First-principles data

- diamond cubic Si (Fd-3m), Tl on Si's site, charge 0, spin 1/2, about C3v symmetry, nucleus: Si with 4 Si at 2.35 to 2.36 Å, 3.71 Å from the atom with the most spin, mean of 3 alike: DD-PBE0 on HSE06 geometries (remark: probably depends on the cell's size; the isotropic part lacks core polarization) ²⁹Si isotropic hyperfine coupling constant -7.26 MHz, ²⁹Si anisotropic HFCC A_aniso (A∥ = A_iso + 2A_aniso) -4.20 MHz